Relaxed structures from a DFT study of these cases:
- MoO2Br2 adsorbed on a full inhibitor layer of aniline (bound by aniline → C6H6N* + ½ H2; 2.7 per nm²) on bare W(110)
- the reaction MoO2Br2 → MoO2Br* + Br* at a full inhibitor layer of aniline (bound by aniline → C6H6N* + ½ H2; 2.7 per nm²) on bare W(110)
- MoO2Br2 adsorbed on a full inhibitor layer of aniline (bound by aniline → C6H6N* + ½ H2; 2.7 per nm²), less one molecule per cell, on bare W(110)
- the reaction MoO2Br2 → MoO2Br* + Br* at a full inhibitor layer of aniline (bound by aniline → C6H6N* + ½ H2; 2.7 per nm²), less one molecule per cell, on bare W(110)

They can include metastable forms and reference structures, such as a clean host or a free molecule. Learned potentials proposed many of the starting structures, and made any amorphous part.

A slab (Br2C18H18MoN3O2W84), relaxed in r2SCAN+rVV10 with the first 42 atoms held:
128
Lattice="12.9382 0 0 -5.9863 11.47 0 0 0 25" pbc="T T F"
W 3.862 0.273 6
W 11.586 0.819 6
W 6.373 1.365 6
W 1.159 1.912 6
W 8.883 2.458 6
W 3.669 3.004 6
W -1.545 3.55 6
W 6.179 4.096 6
W 0.965 4.643 6
W 8.69 5.189 6
W 3.476 5.735 6
W -1.738 6.281 6
W 5.986 6.827 6
W 0.772 7.374 6
W 8.497 7.92 6
W 3.283 8.466 6
W -1.931 9.012 6
W 5.793 9.558 6
W 0.579 10.104 6
W -4.635 10.651 6
W 3.09 11.197 6
W 0 0 8.235
W 7.724 0.546 8.235
W 2.51 1.092 8.235
W 10.235 1.639 8.235
W 5.021 2.185 8.235
W -0.193 2.731 8.235
W 7.531 3.277 8.235
W 2.317 3.823 8.235
W 10.042 4.37 8.235
W 4.828 4.916 8.235
W -0.386 5.462 8.235
W 7.338 6.008 8.235
W 2.124 6.554 8.235
W -3.09 7.101 8.235
W 4.635 7.647 8.235
W -0.579 8.193 8.235
W 7.145 8.739 8.235
W 1.931 9.285 8.235
W -3.283 9.832 8.235
W 4.441 10.378 8.235
W -0.772 10.924 8.235
W 3.877 0.271 10.439
W 8.674 5.214 10.449
W 0.751 7.38 10.449
W 3.288 8.453 10.441
W 0.589 10.105 10.423
W 3.117 11.166 10.418
W 11.595 0.842 10.468
W 6.356 1.364 10.458
W 1.167 1.913 10.522
W 8.892 2.464 10.477
W 3.645 3.009 10.481
W -1.527 3.568 10.463
W 6.203 4.084 10.466
W 0.971 4.639 10.509
W 3.462 5.743 10.476
W -1.763 6.282 10.478
W 5.996 6.822 10.469
W 8.486 7.919 10.488
W -1.937 9.015 10.48
W 5.809 9.552 10.516
W -4.624 10.656 10.502
W 7.845 0.533 12.569
W 10.229 1.656 12.632
W 9.99 4.357 12.65
W 4.852 4.864 12.626
W 2.095 6.568 12.646
W -0.572 8.257 12.591
W -3.27 9.846 12.625
W 4.419 10.415 12.58
W 2.642 1.073 12.699
W 5.028 2.148 12.653
W -0.195 2.767 12.698
W 7.491 3.272 12.695
W -0.39 5.596 12.734
W 7.334 6 12.724
W 4.635 7.615 12.72
W 7.092 8.74 12.685
W 1.941 9.253 12.677
W -0.684 10.931 12.706
W 12.832 0.026 12.815
W -3.115 7.089 12.762
W 2.259 3.902 12.86
O 10.997 3.06 13.94
N 6.289 2.134 14.358
N 2.613 5.575 14.415
C 6.655 0.74 14.539
N 1.023 3.064 14.456
C 3.991 5.964 14.599
C -5.023 10.333 14.616
C -3.682 11.021 14.593
C 8.079 0.493 14.734
C 1.049 1.672 14.713
O -0.492 5.362 14.721
C 0.156 9.797 14.749
C 2.52 10.558 14.68
C 2.333 1.011 14.823
C 4.91 4.862 14.808
C 6.328 5.173 14.85
Mo -2.334 5.305 14.833
C -0.329 11.173 14.841
C 6.8 6.518 14.916
C 4.4 7.328 14.894
C 5.817 7.607 14.853
C 1.585 9.476 14.853
C -0.172 0.994 15.027
H 7.962 9.297 14.961
H 3.547 10.381 15.026
H 0.543 3.639 15.147
H -2.895 10.491 15.134
C 6.749 11.061 15.075
H 6.099 2.626 15.231
H 2.026 5.589 15.248
H -0.503 9.037 15.172
H 8.672 1.221 15.282
H 11.9 1.578 15.309
H 4.524 3.991 15.327
H 6.999 4.43 15.267
H 6.107 8.528 15.343
H 3.719 8.01 15.384
H 3.054 1.437 15.514
H 7.694 6.695 15.5
Br -2.828 7.694 15.462
H 1.857 8.621 15.462
H 5.906 10.542 15.508
H -1.169 11.413 15.485
Br 9.321 4.194 16.671

A slab (Br2C18H18MoN3O2W84), relaxed in r2SCAN+rVV10 with the first 42 atoms held:
128
Lattice="12.9382 0 0 -5.9863 11.47 0 0 0 25" pbc="T T F"
W 3.862 0.273 6
W 11.586 0.819 6
W 6.373 1.365 6
W 1.159 1.912 6
W 8.883 2.458 6
W 3.669 3.004 6
W -1.545 3.55 6
W 6.179 4.096 6
W 0.965 4.643 6
W 8.69 5.189 6
W 3.476 5.735 6
W -1.738 6.281 6
W 5.986 6.827 6
W 0.772 7.374 6
W 8.497 7.92 6
W 3.283 8.466 6
W -1.931 9.012 6
W 5.793 9.558 6
W 0.579 10.104 6
W -4.635 10.651 6
W 3.09 11.197 6
W 0 0 8.235
W 7.724 0.546 8.235
W 2.51 1.092 8.235
W 10.235 1.639 8.235
W 5.021 2.185 8.235
W -0.193 2.731 8.235
W 7.531 3.277 8.235
W 2.317 3.823 8.235
W 10.042 4.37 8.235
W 4.828 4.916 8.235
W -0.386 5.462 8.235
W 7.338 6.008 8.235
W 2.124 6.554 8.235
W -3.09 7.101 8.235
W 4.635 7.647 8.235
W -0.579 8.193 8.235
W 7.145 8.739 8.235
W 1.931 9.285 8.235
W -3.283 9.832 8.235
W 4.441 10.378 8.235
W -0.772 10.924 8.235
W 3.873 0.274 10.437
W 3.282 8.446 10.442
W 0.585 10.103 10.433
W 3.117 11.173 10.421
W 11.596 0.84 10.459
W 6.358 1.362 10.466
W 1.154 1.916 10.524
W 8.887 2.468 10.48
W 3.65 3.008 10.482
W -1.548 3.558 10.454
W 6.207 4.086 10.469
W 0.993 4.641 10.479
W 8.703 5.195 10.488
W 3.46 5.746 10.498
W -1.757 6.291 10.476
W 5.991 6.82 10.461
W 0.755 7.39 10.461
W 8.475 7.917 10.468
W -1.937 9.018 10.47
W 5.802 9.551 10.512
W -4.627 10.658 10.491
W 7.854 0.529 12.595
W 10.282 1.671 12.581
W 4.849 4.86 12.633
W -0.468 5.453 12.582
W 1.968 9.284 12.641
W -3.275 9.833 12.604
W 4.421 10.403 12.585
W 2.644 1.059 12.707
W 5.033 2.163 12.652
W -0.153 2.762 12.68
W 7.512 3.269 12.696
W 7.323 6.003 12.68
W 2.069 6.595 12.721
W -3.122 7.139 12.745
W 4.616 7.615 12.723
W -0.558 8.279 12.672
W 7.099 8.751 12.676
W -0.684 10.914 12.711
W 12.817 0.013 12.825
W 2.289 3.88 12.837
W 10.021 4.336 12.754
O 0.11 6.851 14.032
N 6.306 2.143 14.352
N 1.036 3.06 14.44
N 2.68 5.527 14.42
C 6.632 0.742 14.548
C 4.048 5.943 14.619
C -5.052 10.333 14.613
C -3.701 10.999 14.581
C 1.051 1.66 14.666
C 2.436 10.503 14.707
C 8.041 0.449 14.761
C 2.332 0.988 14.823
C 4.993 4.87 14.827
Mo -1.649 5.928 14.78
O -2.923 7.23 14.769
C 5.833 7.634 14.841
C 1.465 9.446 14.836
C 0.039 9.822 14.784
C 6.406 5.217 14.879
C 6.841 6.568 14.912
C 4.418 7.321 14.895
C -0.384 11.215 14.853
C -0.187 1.015 15.009
H 7.929 9.297 14.961
H 3.449 10.29 15.066
H -2.919 10.44 15.104
C 6.72 11.077 15.065
H 6.095 2.639 15.219
H 0.681 3.621 15.219
H 8.652 1.153 15.317
H 11.914 1.619 15.344
H 4.623 3.987 15.337
H 7.095 4.483 15.283
H 2.084 5.55 15.254
H 6.096 8.564 15.329
H -0.642 9.116 15.259
Br 9.854 3.899 15.418
H 7.788 6.783 15.395
H 3.727 7.977 15.409
H 1.709 8.563 15.418
H 4.75 0.031 15.46
H 5.881 10.568 15.519
H 3.022 1.404 15.552
Br -0.099 5.315 16.752

A slab (Br2C18H18MoN3O2W84), relaxed in r2SCAN+rVV10 with the first 42 atoms held:
128
Lattice="12.9382 0 0 -5.9863 11.47 0 0 0 25" pbc="T T F"
W 3.862 0.273 6
W 11.586 0.819 6
W 6.373 1.365 6
W 1.159 1.912 6
W 8.883 2.458 6
W 3.669 3.004 6
W -1.545 3.55 6
W 6.179 4.096 6
W 0.965 4.643 6
W 8.69 5.189 6
W 3.476 5.735 6
W -1.738 6.281 6
W 5.986 6.827 6
W 0.772 7.374 6
W 8.497 7.92 6
W 3.283 8.466 6
W -1.931 9.012 6
W 5.793 9.558 6
W 0.579 10.104 6
W -4.635 10.651 6
W 3.09 11.197 6
W 0 0 8.235
W 7.724 0.546 8.235
W 2.51 1.092 8.235
W 10.235 1.639 8.235
W 5.021 2.185 8.235
W -0.193 2.731 8.235
W 7.531 3.277 8.235
W 2.317 3.823 8.235
W 10.042 4.37 8.235
W 4.828 4.916 8.235
W -0.386 5.462 8.235
W 7.338 6.008 8.235
W 2.124 6.554 8.235
W -3.09 7.101 8.235
W 4.635 7.647 8.235
W -0.579 8.193 8.235
W 7.145 8.739 8.235
W 1.931 9.285 8.235
W -3.283 9.832 8.235
W 4.441 10.378 8.235
W -0.772 10.924 8.235
W 3.877 0.27 10.448
W 3.28 8.45 10.435
W 0.585 10.095 10.45
W 3.12 11.179 10.427
W 11.591 0.839 10.453
W 6.369 1.369 10.474
W 1.158 1.916 10.516
W 8.89 2.458 10.501
W 3.651 3.008 10.481
W -1.542 3.57 10.474
W 6.204 4.08 10.47
W 0.975 4.64 10.481
W 8.681 5.168 10.46
W 3.464 5.741 10.477
W -1.745 6.297 10.46
W 5.993 6.814 10.458
W 0.741 7.379 10.455
W 8.466 7.938 10.457
W -1.93 9.033 10.492
W 5.798 9.558 10.511
W -4.63 10.667 10.494
W 7.861 0.487 12.632
W 10.265 1.684 12.64
W 4.848 4.867 12.64
W 2.092 6.571 12.608
W -3.173 7.057 12.577
W 4.408 10.42 12.583
W 2.632 1.049 12.705
W 5.036 2.171 12.661
W -0.132 2.731 12.655
W 7.54 3.242 12.745
W 10.058 4.426 12.68
W -0.407 5.46 12.688
W 7.321 6.006 12.698
W 4.62 7.63 12.706
W 7.082 8.738 12.659
W 1.897 9.232 12.656
W -3.25 9.846 12.655
W -0.662 10.976 12.707
W 2.305 3.906 12.835
W -0.641 8.262 12.789
W 6.819 11.459 12.805
O -2.477 8.393 13.992
N 6.265 2.141 14.372
N 1.024 3.126 14.429
N 2.652 5.574 14.376
C 6.56 0.731 14.556
C 4.021 5.996 14.577
C -5.041 10.386 14.649
C -3.705 11.077 14.636
C 1.038 1.737 14.676
O -0.236 5.548 14.735
Mo -1.787 6.531 14.673
C 2.333 10.447 14.729
C 7.962 0.394 14.777
C 2.308 1.064 14.834
C 4.975 4.926 14.824
C 5.781 7.702 14.839
C -0.065 9.84 14.829
Br 9.641 3.217 14.935
C 6.384 5.29 14.897
C 6.799 6.65 14.919
C 4.374 7.374 14.878
C 1.343 9.415 14.864
C -0.456 11.23 14.882
C -0.201 1.073 14.971
H 7.944 9.361 15.026
H 0.563 3.722 15.118
H 3.341 10.223 15.091
C 6.72 11.134 15.053
H 6.096 2.65 15.239
H 2.048 5.575 15.198
H -2.936 10.546 15.194
H 11.885 1.66 15.292
H 7.07 4.576 15.339
H 6.036 8.643 15.311
H -0.766 9.155 15.303
H 4.654 0.071 15.436
H 8.566 1.06 15.375
H 4.608 4.06 15.367
H 7.726 6.875 15.434
H 3.665 8.021 15.378
H 1.573 8.527 15.443
H 3.025 1.51 15.516
H 5.876 10.635 15.511
Br -2.942 6.84 16.884
